Simulation summary

r2SCAN gives Fe<sub>3</sub>Al<sub>2</sub>Si (P6<sub>3</sub>/mmc, #194) a Fe 3d electron count per atom (filled states) of 6.9, a mean energy of the filled iron 3d states measured from the Fermi level of -2.44 eV, an Al 3p electron count per atom (filled states) of 2.4, a mean energy of the filled aluminum 3p states measured from the Fermi level of -4.14 eV, a Si 3p electron count per atom (filled states) of 3.0 and a mean energy of the filled silicon 3p states measured from the Fermi level of -4.61 eV.
r2SCAN predicts that Y<sub>2</sub>RuPt<sub>3</sub>Ge<sub>4</sub> (P-4m2, #115) has an Y 4d electron count per atom (filled states) of 2.0, a mean energy of the filled yttrium 4d states measured from the Fermi level of -2.87 eV, a Ru 4d electron count per atom (filled states) of 7.5, a mean energy of the filled ruthenium 4d states measured from the Fermi level of -2.40 eV, a Pt 5d electron count per atom (filled states) of 8.9 and a mean energy of the filled platinum 5d states measured from the Fermi level of -4.33 eV.
r2SCAN+U gives CaU<sub>3</sub>Ti<sub>8</sub>O<sub>24</sub> (P-1, #2) an O 2p electron count per atom (filled states) of 4.8 and an occupied O 2p band center relative to the valence band maximum of -3.95 eV.
r2SCAN gives Sr2Zn4Sn3Ge (P-4m2) a Ge 4s electron count per atom (filled states) of 1.8, a mean energy of the filled germanium 4s states measured from the Fermi level of -8.20 eV, a Ge 4p electron count per atom (filled states) of 3.4 and a mean energy of the filled germanium 4p states measured from the Fermi level of -2.97 eV.
r2SCAN predicts that Rb5Re2N6 (C2/c) has a Rb 4p electron count per atom (filled states) of 6.0, an occupied Rb 4p band center relative to the valence band maximum of -11.17 eV, a Re 5d electron count per atom (filled states) of 4.5, an occupied Re 5d band center relative to the valence band maximum of -4.10 eV, a N 2p electron count per atom (filled states) of 4.2 and an occupied N 2p band center relative to the valence band maximum of -2.38 eV.
r2SCAN predicts that LaBi2O4Te (P4/mmm) has a La 5d electron count per atom (filled states) of 1.1, a mean energy of the filled lanthanum 5d states measured from the Fermi level of -3.51 eV, a La 4f electron count per atom (filled states) of 0.2, a mean energy of the filled lanthanum 4f states measured from the Fermi level of -2.29 eV, a Bi 6s electron count per atom (filled states) of 1.7 and a mean energy of the filled bismuth 6s states measured from the Fermi level of -9.13 eV.
r2SCAN gives Mn<sub>3</sub>Ir (P4/mmm, #123) a Mn 3d electron count per atom (filled states) of 5.5, a mean energy of the filled manganese 3d states measured from the Fermi level of -3.42 eV, an Ir 5d electron count per atom (filled states) of 8.2 and a mean energy of the filled iridium 5d states measured from the Fermi level of -3.22 eV.
r2SCAN+U predicts that BaMo(AsO<sub>4</sub>)<sub>2</sub> (P-3, #147) has a Ba 5p electron count per atom (filled states) of 6.0, an occupied Ba 5p band center relative to the valence band maximum of -11.37 eV, a Mo 4d electron count per atom (filled states) of 3.7, an occupied Mo 4d band center relative to the valence band maximum of -3.53 eV, an As 4s electron count per atom (filled states) of 0.5 and an occupied As 4s band center relative to the valence band maximum of -9.35 eV.
r2SCAN gives Ba<sub>2</sub>Pd<sub>3</sub>In<sub>5</sub> (Ibam, #72) an In 5p electron count per atom (filled states) of 2.2 and a mean energy of the filled indium 5p states measured from the Fermi level of -2.47 eV.
r2SCAN gives α-Mn-type Hf<sub>5</sub>Re<sub>24</sub> a Hf 5d electron count per atom (filled states) of 3.1, a mean energy of the filled hafnium 5d states measured from the Fermi level of -3.06 eV, a Re 5d electron count per atom (filled states) of 5.9 and a mean energy of the filled rhenium 5d states measured from the Fermi level of -3.37 eV.
r2SCAN gives CsV<sub>3</sub>O<sub>6</sub>(SeO<sub>3</sub>)<sub>2</sub> (P6<sub>3</sub>, #173) a Cs 5p electron count per atom (filled states) of 6.0, an occupied Cs 5p band center relative to the valence band maximum of -5.81 eV, a V 3d electron count per atom (filled states) of 2.9, an occupied V 3d band center relative to the valence band maximum of -3.18 eV, a Se 4p electron count per atom (filled states) of 2.1 and an occupied Se 4p band center relative to the valence band maximum of -4.83 eV.
r2SCAN+rVV10 gives C<sub>5</sub>H<sub>5</sub>Ag<sub>2</sub>Cl<sub>2</sub>NS (P2<sub>1</sub>/c, #14) a H 1s electron count per atom (filled states) of 0.6, an occupied H 1s band center relative to the valence band maximum of -7.10 eV, a S 3p electron count per atom (filled states) of 4.4, an occupied S 3p band center relative to the valence band maximum of -2.98 eV, a Cl 3p electron count per atom (filled states) of 5.6 and an occupied Cl 3p band center relative to the valence band maximum of -2.53 eV.
r2SCAN predicts that La<sub>2</sub>Pd<sub>7</sub>In<sub>12</sub> (P-6, #174) has an In 5s electron count per atom (filled states) of 1.1, a mean energy of the filled indium 5s states measured from the Fermi level of -5.95 eV, an In 5p electron count per atom (filled states) of 2.0 and a mean energy of the filled indium 5p states measured from the Fermi level of -3.33 eV.
r2SCAN gives MgHfCoNi (F-43m, #216) a Hf 5d electron count per atom (filled states) of 3.5, a mean energy of the filled hafnium 5d states measured from the Fermi level of -2.38 eV, a Co 3d electron count per atom (filled states) of 7.9, a mean energy of the filled cobalt 3d states measured from the Fermi level of -2.08 eV, a Ni 3d electron count per atom (filled states) of 8.9 and a mean energy of the filled nickel 3d states measured from the Fermi level of -2.20 eV.
r2SCAN gives Sc5PSe5 (C2/m) a Sc 3d electron count per atom (filled states) of 1.8, a P 3p electron count per atom (filled states) of 4.1, a mean energy of the filled phosphorus 3p states measured from the Fermi level of -3.59 eV, a Se 4p electron count per atom (filled states) of 4.8 and a mean energy of the filled selenium 4p states measured from the Fermi level of -4.19 eV.
r2SCAN predicts that BaCu2Al3 (Cmcm) has a Ba 5p electron count per atom (filled states) of 5.9, a mean energy of the filled barium 5p states measured from the Fermi level of -13.81 eV, a Cu 3d electron count per atom (filled states) of 9.7, a mean energy of the filled copper 3d states measured from the Fermi level of -3.72 eV, an Al 3p electron count per atom (filled states) of 2.7 and a mean energy of the filled aluminum 3p states measured from the Fermi level of -3.01 eV.
r2SCAN+rVV10 gives C<sub>20</sub>H<sub>28</sub>Ag<sub>2</sub>N<sub>4</sub>O<sub>10</sub>S<sub>2</sub> (P-1, #2) an Ag 4d electron count per atom (filled states) of 9.9, an occupied Ag 4d band center relative to the valence band maximum of -2.21 eV, a C 2p electron count per atom (filled states) of 2.8, an occupied C 2p band center relative to the valence band maximum of -5.47 eV, an O 2p electron count per atom (filled states) of 4.7 and an occupied O 2p band center relative to the valence band maximum of -4.33 eV.
r2SCAN+rVV10 gives C<sub>10</sub>H<sub>7</sub>BrN<sub>2</sub>O<sub>2</sub> (P-1, #2) a N 2p electron count per atom (filled states) of 3.2, an occupied N 2p band center relative to the valence band maximum of -5.82 eV, a Br 4p electron count per atom (filled states) of 5.0 and an occupied Br 4p band center relative to the valence band maximum of -3.20 eV.
r2SCAN+rVV10 predicts that RbNaHg<sub>2</sub>Br<sub>6</sub> (R-3, #148) has a Rb 4p electron count per atom (filled states) of 6.0, an occupied Rb 4p band center relative to the valence band maximum of -9.42 eV, a Hg 5d electron count per atom (filled states) of 10, an occupied Hg 5d band center relative to the valence band maximum of -5.36 eV, a Br 4p electron count per atom (filled states) of 5.6 and an occupied Br 4p band center relative to the valence band maximum of -1.30 eV.
r2SCAN gives Hf<sub>3</sub>Ti (Pmm2, #25) a Hf 5d electron count per atom (filled states) of 3.1, a mean energy of the filled hafnium 5d states measured from the Fermi level of -1.79 eV, a Ti 3d electron count per atom (filled states) of 2.8 and a mean energy of the filled titanium 3d states measured from the Fermi level of -1.34 eV.
r2SCAN predicts that MnU<sub>2</sub>N<sub>3</sub> (Immm, #71) has a Mn 3d electron count per atom (filled states) of 5.4, a mean energy of the filled manganese 3d states measured from the Fermi level of -2.98 eV, a U 6d electron count per atom (filled states) of 1.9, a mean energy of the filled uranium 6d states measured from the Fermi level of -3.95 eV, a U 5f electron count per atom (filled states) of 2.8 and a mean energy of the filled uranium 5f states measured from the Fermi level of -1.16 eV.
r2SCAN+rVV10 predicts that TlBaTeBr (R-3m, #166) has a Tl 6s electron count per atom (filled states) of 1.9, an occupied Tl 6s band center relative to the valence band maximum of -4.55 eV, a Tl 6p electron count per atom (filled states) of 1.1, a Ba 5p electron count per atom (filled states) of 6.0, an occupied Ba 5p band center relative to the valence band maximum of -12.74 eV and a Te 5s electron count per atom (filled states) of 1.8.
r2SCAN predicts that erbium nickel boride (ErNi₂B₂) (C2/c, no. 15) has an Er 5d electron count per atom (filled states) of 2.1, a mean energy of the filled erbium 5d states measured from the Fermi level of -3.27 eV, a Ni 3d electron count per atom (filled states) of 8.7, a mean energy of the filled nickel 3d states measured from the Fermi level of -2.79 eV, a B 2p electron count per atom (filled states) of 2.7 and a mean energy of the filled boron 2p states measured from the Fermi level of -4.24 eV.
r2SCAN+rVV10 gives Tl2TaCl4F2 (C2/m) a Cl 3p electron count per atom (filled states) of 5.4, an occupied Cl 3p band center relative to the valence band maximum of -4.50 eV, a F 2p electron count per atom (filled states) of 5.5 and an occupied F 2p band center relative to the valence band maximum of -6.67 eV.